First-principles data

* La₆CmO₁₂ (space group R-3): r2SCAN meta-GGA valence-band hole effective mass within the ab plane 5.7 m_e, effective hole mass along the crystallographic c axis 18 m_e
* Rb3LiCu2F9 (space group P-3m1): r2SCAN meta-GGA valence-band hole effective mass within the ab plane 12 m_e, effective hole mass along the crystallographic c axis 34 m_e
* Cs2NiCrSe4 (space group C2/c): r2SCAN+rVV10 m* of holes at 17° from the normal to (100) 2.9 m_e, hole effective mass at 17° from the c axis 6.0 m_e, mh* (∥ b) 14 m_e
* KFePt₃O₈ (space group Cm): r2SCAN meta-GGA mh* (∥ b) 2.1 m_e
* C₁₄H₁₅N₅O (space group P-1): r2SCAN+rVV10 hole mass mh at 4° off the b-axis 0.65 m_e, m* of holes at 5° from the normal to (100) 13 m_e, hole effective mass at 5° from the c axis 42 m_e
* C₁₂H₁₂CuN₂O₇S (space group P-1): r2SCAN+rVV10 mh* (∥ b) 1.7 m_e
* AgMgAsO₄ (space group I-4): r2SCAN meta-GGA valence-band hole effective mass within the ab plane 9.4 m_e, effective hole mass along the crystallographic c axis 8.8 m_e
* C₁₄H₁₁FN₂O₃ (space group Cc): r2SCAN+rVV10 hole effective mass at 3° from the c* axis 0.72 m_e, mh at 3° to [100] 9.2 m_e
* PdH₂I₄ (space group P-1): r2SCAN+rVV10 effective hole mass at 17 degrees from the direction perpendicular to the a–c plane 0.68 m_e, mh at 14° to [100] 1.4 m_e
* RbCoBr₃ (space group P6₃/mmc): r2SCAN+U+rVV10 valence-band hole effective mass within the ab plane 1.8 m_e, effective hole mass along the crystallographic c axis 3.5 m_e
* C16H12F2N2O (space group P-1): r2SCAN+rVV10 m*h (∥ [01−1]) 4.3 m_e, hole effective mass along [100] 15 m_e
* CuInGeSe₄ (space group I-4): r2SCAN+rVV10 valence-band hole effective mass within the ab plane 0.74 m_e, effective hole mass along the crystallographic c axis 0.95 m_e
* potassium strontium hexanitrocuprate(II) (K₂SrCu(NO₂)₆) (space group Fmmm): r2SCAN meta-GGA effective hole mass along the crystallographic c axis 3.9 m_e, hole effective mass along [100] 21 m_e
* Rb₂NiPt₂Se₄ (space group Fmmm): r2SCAN+rVV10 effective hole mass along the crystallographic c axis 0.69 m_e, mh* (∥ b) 1.0 m_e, hole effective mass along [100] 1.8 m_e
* Ba₉As₄S₁₅ (space group R3m): r2SCAN+rVV10 valence-band hole effective mass within the ab plane 3.5 m_e, effective hole mass along the crystallographic c axis 2.9 m_e
* Cs₂NbI₄Cl₂ (space group I4/mmm): r2SCAN+rVV10 valence-band hole effective mass within the ab plane 4.7 m_e, effective hole mass along the crystallographic c axis 18 m_e